Within HSE06, PbBrCl [Pnma] is found to have a theoretical band gap of 4.3 eV.
Cd₅Te₄S [Imm2, orthorhombic] was studied in HSE06, where its theoretical band gap equals 1.4 eV.
Cu₂CdIn₂S₅ [Cm, monoclinic] was studied in HSE06, where its theoretical band gap equals 1.0 eV.
Within r2SCAN, Ti₂Pt [Fd3̄m, cubic] is found to have a theoretical band gap of 0.0 eV.